DFT results

formula  symmetry  functional  result
NiPY  P-6m2  DFT (r2SCAN)  Im ε_inter at ħω = 3 eV 6.4; Im ε_inter at ħω = 5 eV 8.6
PdPtGa  Pnma  DFT (r2SCAN)  Im ε_inter at ħω = 0.5 eV 37; Im ε_inter at ħω = 0.75 eV 43; Im ε_inter at ħω = 1 eV 35; Im ε_inter at ħω = 1.25 eV 32; Im ε_inter at ħω = 1.5 eV 30; Im ε_inter at ħω = 2 eV 22
Ag2BaIn6  P4/mmm  DFT (r2SCAN)  Im ε_inter at ħω = 0.5 eV 153; Im ε_inter at ħω = 0.75 eV 66; Im ε_inter at ħω = 1 eV 35; Im ε_inter at ħω = 1.25 eV 32; Im ε_inter at ħω = 1.5 eV 33; Im ε_inter at ħω = 2 eV 22
Al9Pt2Sr3  Immm  DFT (r2SCAN)  Im ε_inter at ħω = 3 eV 13; Im ε_inter at ħω = 5 eV 5.9
SnThZr2  Cmcm  DFT (r2SCAN)  Im ε_inter at ħω = 0.5 eV 48; Im ε_inter at ħω = 0.75 eV 35; Im ε_inter at ħω = 1 eV 37; Im ε_inter at ħω = 1.25 eV 31; Im ε_inter at ħω = 1.5 eV 26; Im ε_inter at ħω = 2 eV 22
Ag2Mg8Rh  Immm  DFT (r2SCAN)  Im ε_inter at ħω = 0.5 eV 79; Im ε_inter at ħω = 0.75 eV 61; Im ε_inter at ħω = 1 eV 40; Im ε_inter at ħω = 1.25 eV 26; Im ε_inter at ħω = 1.5 eV 16; Im ε_inter at ħω = 2 eV 17
L12 Rh3Ta  -  DFT (r2SCAN)  Im ε_inter at ħω = 0.5 eV 13; Im ε_inter at ħω = 0.75 eV 21; Im ε_inter at ħω = 1 eV 41; Im ε_inter at ħω = 1.25 eV 34; Im ε_inter at ħω = 1.5 eV 29; Im ε_inter at ħω = 2 eV 41
CuHf2Zn  Fm-3m  DFT (r2SCAN)  Im ε_inter at ħω = 0.5 eV 37; Im ε_inter at ħω = 0.75 eV 29; Im ε_inter at ħω = 1 eV 25; Im ε_inter at ħω = 1.25 eV 26; Im ε_inter at ħω = 1.5 eV 24; Im ε_inter at ħω = 2 eV 19
TaTi2Zn  P4/mmm  DFT (r2SCAN)  Im ε_inter at ħω = 3 eV 14; Im ε_inter at ħω = 5 eV 9.5
Ir2SnZr2  P4/mbm  DFT (r2SCAN)  Im ε_inter at ħω = 0.5 eV 60; Im ε_inter at ħω = 0.75 eV 72; Im ε_inter at ħω = 1 eV 57; Im ε_inter at ħω = 1.25 eV 45; Im ε_inter at ħω = 1.5 eV 29; Im ε_inter at ħω = 2 eV 20
RuV3Zr2  R-3m  DFT (r2SCAN)  Im ε_inter at ħω = 3 eV 19; Im ε_inter at ħω = 5 eV 11
CoNi6Al  P4/mmm  DFT (r2SCAN)  Im ε_inter at ħω = 3 eV 12; Im ε_inter at ħω = 5 eV 5.0
Al2Ni9Pd  P4/mmm  DFT (r2SCAN)  Im ε_inter at ħω = 0.5 eV 96; Im ε_inter at ħω = 0.75 eV 71; Im ε_inter at ħω = 1 eV 56; Im ε_inter at ħω = 1.25 eV 37; Im ε_inter at ħω = 1.5 eV 28; Im ε_inter at ħω = 2 eV 21
BaPt2As2  C2/m  DFT (r2SCAN)  Im ε_inter at ħω = 3 eV 13; Im ε_inter at ħω = 5 eV 6.5
U2PtC2  I4/mmm  DFT (r2SCAN)  Im ε_inter at ħω = 0.5 eV 42; Im ε_inter at ħω = 0.75 eV 28; Im ε_inter at ħω = 1 eV 25; Im ε_inter at ħω = 1.25 eV 19; Im ε_inter at ħω = 1.5 eV 14; Im ε_inter at ħω = 2 eV 15
BGe2Ir2Sr2  C2/m  DFT (r2SCAN)  Im ε_inter at ħω = 3 eV 10; Im ε_inter at ħω = 5 eV 7.2